{"formula": "V_O in low-density a-InGaZnO4 (5.24 g/cm³)", "case": "N = 168 atoms, sample 4", "xc": "r2SCAN + transition-state theory", "remark": "a learned potential made the glass; not checked against measurements", "Arrhenius Ea of defect diffusivity D, charge +2, 100–400 °C [eV]": 1.50, "log10 of the Arrhenius prefactor of the diffusivity in cm²/s for charge +2 between 100 and 400 °C": -3.2}
{"formula": "O-site vacancy in amorphous quaternary In–Ga–Zn–O, In:Ga:Zn = 2:1:1", "case": "mean across samples", "xc": "HSE06 (relaxed in HSE06) + transition-state theory with r2SCAN prefactors", "remark": "a learned potential made the glass; not checked against measurements", "Arrhenius Ea of defect diffusivity D, charge +2, 100–400 °C [eV]": 1.27}
{"formula": "O-site vacancy in amorphous quaternary In–Ga–Zn–O, In:Ga:Zn = 3:1:2", "case": "N = 168 atoms, sample 4", "xc": "HISS + transition-state theory with r2SCAN prefactors", "remark": "a learned potential made the glass; not checked against measurements; corrected for the glass's own relaxation", "Arrhenius Ea of defect diffusivity D, charge +2, 100–400 °C [eV]": 2.02, "log10 of the Arrhenius prefactor of the diffusivity in cm²/s for charge +2 between 100 and 400 °C": -0.3}
{"formula": "interstitial H in amorphous Ga-Zn oxide (Ga:Zn = 5:1)", "case": "174-atom sample no. 8", "xc": "HSE06 (relaxed in HSE06) + transition-state theory with r2SCAN prefactors", "remark": "a learned potential made the glass; the activation energy is too high, to judge by measurements", "Arrhenius Ea of defect diffusivity D, charge +1, 100–400 °C [eV]": 1.33, "log10 of the Arrhenius prefactor of the diffusivity in cm²/s for charge +1 between 100 and 400 °C": -0.7}
{"formula": "H interstitial in amorphous In-Zn-O (In:Zn = 1:1)", "case": "N = 162 atoms, sample 2", "xc": "HSE06 (relaxed in HSE06) + transition-state theory with r2SCAN prefactors", "remark": "a learned potential made the glass; the activation energy is too high, to judge by measurements", "Arrhenius Ea of defect diffusivity D, charge +1, 100–400 °C [eV]": 1.07, "log10 of the Arrhenius prefactor of the diffusivity in cm²/s for charge +1 between 100 and 400 °C": -2.5}
{"formula": "an O vacancy in amorphous In-Ga oxide (In:Ga = 2:1)", "case": "180-atom sample no. 5", "xc": "HISS + transition-state theory with r2SCAN prefactors", "remark": "a learned potential made the glass; not checked against measurements; corrected for the glass's own relaxation", "Arrhenius Ea of defect diffusivity D, charge +2, 100–400 °C [eV]": 1.03, "log10 of the Arrhenius prefactor of the diffusivity in cm²/s for charge +2 between 100 and 400 °C": -2.4}
{"formula": "an O vacancy in amorphous Ga-Zn oxide (Ga:Zn = 1:5)", "case": "150-atom sample no. 4", "xc": "r2SCAN + transition-state theory", "remark": "a learned potential made the glass; not checked against measurements", "Arrhenius Ea of defect diffusivity D, charge +2, 100–400 °C [eV]": 1.24, "log10 of the Arrhenius prefactor of the diffusivity in cm²/s for charge +2 between 100 and 400 °C": -1.1}
{"formula": "V_O defect in amorphous In-Ga oxide, In/Ga = 3/1", "case": "N = 180 atoms, sample 1", "xc": "r2SCAN + transition-state theory", "remark": "a learned potential made the glass; not checked against measurements", "Arrhenius Ea of defect diffusivity D, charge +2, 100–400 °C [eV]": 1.38, "log10 of the Arrhenius prefactor of the diffusivity in cm²/s for charge +2 between 100 and 400 °C": -0.9}
{"formula": "hydrogen interstitial in a-Ga2O3", "case": "N = 180 atoms, sample 1", "xc": "HISS + transition-state theory with r2SCAN prefactors", "remark": "a learned potential made the glass; the activation energy is too high, to judge by measurements", "Arrhenius Ea of defect diffusivity D, charge +1, 100–400 °C [eV]": 1.65, "log10 of the Arrhenius prefactor of the diffusivity in cm²/s for charge +1 between 100 and 400 °C": -0.2}
{"formula": "interstitial H in amorphous Ga-Zn oxide (Ga:Zn = 1:2)", "case": "156-atom sample no. 3", "xc": "HSE06 + transition-state theory with r2SCAN prefactors", "remark": "a learned potential made the glass; the activation energy is too high, to judge by measurements", "Arrhenius Ea of defect diffusivity D, charge +1, 100–400 °C [eV]": 1.35, "log10 of the Arrhenius prefactor of the diffusivity in cm²/s for charge +1 between 100 and 400 °C": -0.6}
{"formula": "O-site vacancy in amorphous quaternary In–Ga–Zn–O, In:Ga:Zn = 1:3:6", "case": "mean across samples", "xc": "HISS + transition-state theory with r2SCAN prefactors", "remark": "a learned potential made the glass; not checked against measurements", "Arrhenius Ea of defect diffusivity D, charge +2, 100–400 °C [eV]": 1.71}
{"formula": "O-site vacancy in amorphous quaternary In–Ga–Zn–O, In:Ga:Zn = 1:2:1", "case": "mean across samples", "xc": "HSE06 (relaxed in HSE06) + transition-state theory with r2SCAN prefactors", "remark": "a learned potential made the glass; not checked against measurements", "Arrhenius Ea of defect diffusivity D, charge +2, 100–400 °C [eV]": 1.52}